DFT results

1. amorphous oxide with a metal composition of In:Ga:Zn = 2:1:2, O atom (bonded to 1 In and 2 Zn at 1.82 to 2.09 Å), melt-quench model no. 2, without defects: HSE06 on r²SCAN geometries (remark: such values missed their lab check; a learned potential made the glass) quadrupole coupling C_Q of ¹⁷O 5.44 MHz
2. gaseous arsenic trichloride (AsCl3), As atom (bonded to 3 Cl), isolated, in vacuum: r²SCAN+rVV10 bond length As-Cl 2.18 Å
3. the gas-phase abstraction Ir(acac)(CO)2 + NH2 → Ir(CH3C(O)CHC(CH2)O)(CO)2 + NH3, acac: acetylacetonate: transition-state theory with Eckart tunneling on r²SCAN-D4//ωB97X-D3(BJ) (remark: not checked against measurements) log10 of the rate constant in cm³ molecule⁻¹ s⁻¹ (100 °C, high-pressure limit) -13.3, log10 of the rate constant in cm³ molecule⁻¹ s⁻¹ (200 °C, high-pressure limit) -13.3, log10 of the rate constant in cm³ molecule⁻¹ s⁻¹ (300 °C, high-pressure limit) -13.2, log10 of the rate constant in cm³ molecule⁻¹ s⁻¹ (400 °C, high-pressure limit) -13.1
4. baddeleyite-type hafnium(IV) oxide, Si_{Hf}-Va_{O} associate, defect charge +1, S = 1/2, O position (3 × Hf, d_avg = 2.08 Å), ~C1 point symmetry: PBEsol on HSE06 geometries (remark: this charge is never the stable one) net spin on all the Hf atoms 0.63 electrons, net spin on all the O atoms 0.36 electrons, net spin on all the Si atoms 0.01 electrons
5. single Bi atom on free-standing ML 1H-NbS2 with one empty S column: r²SCAN+rVV10 on rev-vdW-DF2 geometries (remark: not checked against measurements; noisy, as this method makes the sheet falsely magnetic) barrier to pass through the sheet from where it lands 1.98 eV
6. non-crystalline InGaZnO4 formed by cooling at 3 kelvin per picosecond, O atom (bonded to 3 In and 1 Ga; 3.90 Å from the defect) at interstitial H (charge -1; as a hydroxyl; nearest metals Ga at 2.4 Å, In at 2.5 Å, In at 2.8 Å, In at 3.2 Å and Zn at 3.3 Å): LAK on r²SCAN geometries (remark: such values missed their lab check; a learned potential made the glass; it may ionize in a larger cell; metals trap two of the electrons, and in HSE06 such forms are almost never as stable as charge +1; includes a lasting rearrangement of the glass) quadrupole coupling C_Q of ¹⁷O 2.60 MHz
7. gaseous SiH2(NMe3), name: dihydrido(trimethylamine)silicon: CCSD(T)//ωB97X-D3(BJ) (remark: not checked against measurements) vertical ionization energy 7.23 eV, adiabatic ionization energy 6.60 eV
8. a free-standing (001) film of 6 cation layers cut from polar orthorhombic (Pca21) Hf0.5Zr0.5O2, polar axis c, Hf and Zr in alternate planes, with 4 H2O taken up on each face per 26 Å² cell, faces named by its polarization as cut: HSE06 on r²SCAN+rVV10 geometries (remark: not checked against measurements; the film left that phase as it relaxed, and what it became depends on the search; some molecules are loosely bound and turn easily; sensitive to the arrangement of H) vacuum level at the polarization's positive face minus that at its negative face 0.01 eV
9. reduced-density amorphous SiO2, one H2O molecule: r²SCAN on r²SCAN+rVV10 geometries (remark: not checked against measurements; the glass is a bond-switching model; in some cells what the saddle joins is unconfirmed, or a lower path may be missing, or the top is approximate, as no saddle converged, or one of the path's saddles is unconfirmed, so the barrier may be too low) barrier to permeation (highest point of the easiest path through the glass, relative to the free gas, median over 5 cells) -0.16 eV, barrier to diffusion (highest point of the easiest path through the glass, relative to the lowest site, median over 5 cells) 0.22 eV
10. wurtzite aluminium nitride in P63mc, hexagonal, B_{Al} defect, M_tot = 1 μ_B at q = +1, M_tot = 0 μ_B at q = 0: r2SCAN (remark: from an extrapolated curve; such values missed their lab check) relaxation energy (charge +1, from the geometry of charge 0) 1.45 eV, Huang Rhys factor (charge +1, from the geometry of charge 0) 28
11. the reaction CH2OH* → HCHO* + H* on Si-terminated tetragonal WSi2(112): harmonic transition-state theory on RPBE//rev-vdW-DF2 log10 of the forward rate constant in s⁻¹ (200 °C) 2.7, log10 of the forward rate constant in s⁻¹ (300 °C) 4.3, log10 of the forward rate constant in s⁻¹ (400 °C) 5.4, log10 of the backward rate constant in s⁻¹ (300 °C, per site at unit coverages) 0.1
12. ABC-type thermal ALD of Ru on Ru(0001) (A = Ru(CH2CHCHCH2)(CO)3, B = O2, C = NH3), doses: 10 Pa for 2 s then 100 Pa for 10 s then 100 Pa for 10 s, with 5 s purges: a mean-field microkinetic model on optB88-vdW//rev-vdW-DF2 (worse than guessing on published processes) (remark: this model missed its lab check; the precursor already loosens a ligand as it lands; the model has no sink for the precursor's carbon, so any that stays limits growth; no growth of Ru, with solid C favoured; that may be false, as this functional puts deposition too far uphill) net Ru growth per cycle (100 °C) 0.00 atoms/nm²
13. gas-phase dissociative ionization e⁻ + dmbd → CH3C(CH2)C(CH2)2⁺ + H + 2 e⁻, parent molecule: 2,3-dimethyl-1,3-butadiene: CCSD(T)//ωB97X-D3(BJ) thermochemical threshold energy at 0 K 11.63 eV
14. a free-standing (001) film of 6 cation layers cut from polar orthorhombic (Pca21) ZrO2, polar axis c, with 2 × (F⁻ added on the positive face and O replaced by F on the negative face) per 27 Å² cell, faces named by its polarization as cut: r²SCAN+rVV10 (remark: not checked against measurements; the film left that phase as it relaxed, and what it became depends on the search) excess stress per face along the cell's 5.06 Å edge (positive if tensile) -0.21 N/m, excess stress per face perpendicular to the cell's 5.06 Å edge (positive if tensile) 1.07 N/m, magnitude of the shear excess stress per face along the cell's 5.06 Å edge 1.02 N/m
15. P at the Σ9 (114)[1-10] symmetric tilt grain boundary in bcc Mo, substituting on the most compressed Mo site, one solute atom per 0.84 nm²: r2SCAN (remark: this method missed its lab check) segregation energy from a substitutional site in bulk Mo (negative if bound) -2.12 eV
16. Si(100)-(2×1) with the dangling bond of every dimer atom saturated by one H, N atom (in FN; bonded to F, and to 2 Si of the surface) of reacted NF3 (split into FN (on Si) and 2 × F (on Si)), at a coverage of 0.85/nm²: r²SCAN ΔSCF on r²SCAN+rVV10 geometries (remark: not checked against measurements; other products may be lower) initial-state part of the N 1s shift (relative to N bonded to 3 F in gaseous NF3) -6.35 eV
17. TS of the oxidative addition Ru(C6H6)(g) + H2O(g) → RuH(C6H6)(OH)(g), reaction in the triplet state: ωB97X-D3(BJ) magnitude of the imaginary frequency 1201 cm-1, total Hirshfeld charge on the first reactant's atoms 0.17 e, net spin population on the first reactant's atoms 1.73
18. surface reaction NH_ad → H_ad + N_ad on Rh(111) in the presence of 13.9 preadsorbed F per nm², slab area 1.01 × 10⁻¹⁴ cm² per cell: r²SCAN+rVV10//rev-vdW-DF2 (remark: the same calculation in rev-vdW-DF2 missed its lab check on clean surfaces' barriers; the slab's lower magnetic state isn't used) activation barrier from the adsorbed reactant 2.02 eV, energy of the transition state less that on the clean surface, both relative to the gas 2.11 eV
19. gaseous SnCl3(hfac), hfac: hexafluoroacetylacetonato: PBE0-D3(BJ) shortest Sn-Cl distance (centre to ligand) 2.298 Å, longest Sn-Cl distance (centre to ligand) 2.316 Å, shortest Sn-O distance (centre to ligand) 2.073 Å, longest Sn-O distance (centre to ligand) 2.192 Å, intrinsic atomic orbital charge on the central Sn 1.46 e, Bader charge on the central Sn 2.26 e
20. hydrogen diffusion from below toward the Cu(100) surface, 1.7 H atoms/nm², from the lowest-energy site at a depth of 2.15–4.3 Å to the lowest-energy site within 2.15 Å below the surface: r²SCAN+rVV10 on rescaled rev-vdW-DF2 geometries overall barrier (without zero-point energy) 0.44 eV
21. aqueous [Zn(C2H4NO2)(H2O)4]⁺, octahedral, singlet, ligand bound by 1 O on N and 1 carbonyl O, protonated at amide N; ligand, in any protonation state: acetohydroxamate: B3LYP-D4/C-PCM with no outer waters highest harmonic wavenumber 3828 cm-1
22. gadolinium-doped ZrO2, antipolar orthorhombic phase (Pbca), 18.8% of cation sites doped, 4.69% of oxygen sites vacant as compensation, zero external stress, random alloy modelled by one Zr26Gd6O61 SQS: r²SCAN+rVV10 (remark: the antipolar phase is strongly distorted; a more distorted form of the stress-free antipolar phase is lower) mean Bader charge of Gd 2.20 e, mean Bader charge of Zr 2.68 e, mean Bader charge of O -1.36 e
23. Al(Me-amd)Cl adsorbed on Al/Ni-terminated NiAl(110), Me-amd: N,N'-dimethylacetamidinate: rev-vdW-DF2 C-C bond length within the adsorbate 1.49 Å, Al-Cl bond length within the adsorbate 2.16 Å
24. amorphous hydrogenated silicon carbide (a-SiC:H) containing 42 at.% hydrogen (Si40C44H60 model), one triplet O2 molecule, closest guest–host pair O···H at 2.06 Å, in one cell's bottleneck centred 1.3 Å from the nearest atom of the glass without the guest: r²SCAN on r²SCAN+rVV10 geometries (remark: not checked against measurements; the glass is a bond-switching model; the search can miss sites where the gas takes an electron or reacts) barrier to permeation (highest point of the easiest path through the glass, relative to the free gas) 0.97 eV, barrier to diffusion (highest point of the easiest path through the glass, relative to the lowest site) 1.00 eV